## GaPb2I5 (P3m1)
rev-vdW-DF2 results
calculated smallest valence-to-conduction band separation at the same k-point: 1.10 eV

## O1-TiLiS2
vdW-DF3-opt2 results
net magnetic moment μ: 0.00 μ_B/atom

## Y3BiO4Cl4 (Pmm2)
hybrid DFT (HSE06) results
calculated smallest valence-to-conduction band separation at the same k-point: 5.38 eV

## AlNaGeO4 (I-4)
hybrid DFT (HSE06) results
calculated energy band gap: 5.98 eV

## double perovskite TaDyBa2O6 (I4/m), temperature: 800
PET-OMat, by heating in classical dynamics results
onset temperature of the first change in average crystal symmetry in MD heating runs using a universal machine-learning potential: 75 K

## Pd2BaSbAs (I4mm)
r²SCAN+rVV10 results
mean atomic volume: 22.7 A^3/atom

## In3ZnBa (I4mm)
isotropic Eliashberg theory in PBEsol results
T_c (isotropic Migdal–Eliashberg): 0.2 K

## ZnBiSeBr3 (P3m1)
r²SCAN+rVV10, averaged at 300 K results
avg. m_h*: 1.32 m0

## ZnB2S4 (I-4)
DFT (r2SCAN) results
calculated smallest valence-to-conduction band separation at the same k-point: 3.10 eV

## Sr2BN5 (R-3m)
DFT (r2SCAN) results
ΔH_f: -0.81 eV per atom

## CaLiSb (Pnma)
HSE06+D3 results
calculated smallest valence-to-conduction band separation at the same k-point: 0.97 eV
ρ_calc: 4.14 g/cm³
energy relative to competing phases: -117 meV/atom

## Ho2CBi (P6_3/mmc)
anisotropic Eliashberg theory in PBEsol results
superconducting critical temperature T_c (anisotropic Migdal–Eliashberg): 1.8 K